Computed values

Formula & System & Theory & Remark & Result \\
\hline
gaseous TaH2F2⁻ & singlet, anion of: difluorodihydridotantalum & ωB97X-D3(BJ) & a ground state's spin is unsure & ZPVE 0.418 eV; harmonic wavenumber of the lowest-frequency vibration 127 cm⁻¹; maximum harmonic vibrational wavenumber 1723 cm⁻¹ \\
gaseous AlMe2(OEt) & name: ethoxodimethylaluminium & ωB97X-D3(BJ) & - & ZPVE 3.874 eV \\
gaseous COI2⁻ & doublet, anion of: diiodooxocarbon & ωB97X-D3(BJ) & - & ZPVE 0.185 eV \\
gaseous MoO2F & name: fluorodioxomolybdenum & ωB97X-D3(BJ) & - & ZPVE 0.219 eV \\
gaseous In(tBu)2 & name: bis(tert-butyl)indium & ωB97X-D3(BJ) & - & ZPVE 6.564 eV \\
gaseous ZnH(hmds)⁻ & doublet, anion of: (bis(trimethylsilyl)amido)hydridozinc & ωB97X-D3(BJ) & the ion is at best metastable & ZPVE 6.350 eV \\
gaseous MoCl5(NHMe)⁻ & doublet, anion of: pentachloro(methylamido)molybdenum & ωB97X-D3(BJ) & - & ZPVE 1.661 eV \\
gaseous CHFI & name: fluoroiodomethyl radical & ωB97X-D3(BJ) & - & ZPVE 0.449 eV \\
gaseous ZrCl4(SMe2)⁺ & doublet, in loosely held pieces, cation of: tetrachloro(dimethyl sulfide)zirconium & ωB97X-D3(BJ) & - & ZPVE 2.223 eV \\
gaseous PdOF⁻ & triplet, anion of: fluorooxopalladium & ωB97X-D3(BJ) & - & ZPVE 0.097 eV \\
gaseous W(N2)⁺ & sextet, cation of: (dinitrogen)tungsten & ωB97X-D3(BJ) & - & ZPVE 0.203 eV \\
gaseous Sc(OMe)3 & name: trimethoxoscandium & ωB97X-D3(BJ) & - & ZPVE 3.381 eV \\
gaseous HfF3(NMe2)⁺ & doublet, cation of: (dimethylamido)trifluorohafnium & ωB97X-D3(BJ) & a structure keeps a stray imaginary mode & ZPVE 2.341 eV \\
gaseous IrCp(PF3)⁺ & doublet, cation of: (cyclopentadienyl)(trifluorophosphine)iridium & ωB97X-D3(BJ) & - & ZPVE 2.619 eV \\
gaseous GeMe3Br⁻ & doublet, in loosely held pieces, anion of: bromotrimethylgermane & ωB97X-D3(BJ) & the ion is at best metastable & ZPVE 2.990 eV \\
gaseous V(NEtMe)4 & name: tetrakis(ethylmethylamido)vanadium & ωB97X-D3(BJ) & - & ZPVE 12.100 eV \\
gaseous MoOF2 & name: difluorooxomolybdenum & ωB97X-D3(BJ) & - & ZPVE 0.184 eV \\
gaseous V(O)H2⁺ & triplet, rearranged, cation of: dihydridooxovanadium & ωB97X-D3(BJ) & - & ZPVE 0.448 eV \\
gaseous SnClI⁺ & doublet, cation of: chloroiodotin & ωB97X-D3(BJ) & - & ZPVE 0.040 eV \\
gaseous MgMe(NH2)⁺ & doublet, cation of: amido(methyl)magnesium & ωB97X-D3(BJ) & - & ZPVE 1.587 eV; harmonic wavenumber of the lowest-frequency vibration 38 cm⁻¹; maximum harmonic vibrational wavenumber 3519 cm⁻¹ \\
gaseous MoO(OH)2⁻ & doublet, anion of: dihydroxooxomolybdenum & ωB97X-D3(BJ) & - & ZPVE 0.755 eV; harmonic wavenumber of the lowest-frequency vibration 162 cm⁻¹; maximum harmonic vibrational wavenumber 3830 cm⁻¹ \\
gaseous Cr(PF3)3 & name: tris(trifluorophosphine)chromium & ωB97X-D3(BJ) & a ground state's spin is unsure & ZPVE 0.840 eV \\
gaseous FeCpH(CO)2⁻ & doublet, anion of: dicarbonyl(cyclopentadienyl)hydridoiron & ωB97X-D3(BJ) & - & ZPVE 2.863 eV \\
gaseous SnH(OMe)2⁺ & singlet, cation of: hydridodimethoxotin & ωB97X-D3(BJ) & - & ZPVE 2.472 eV \\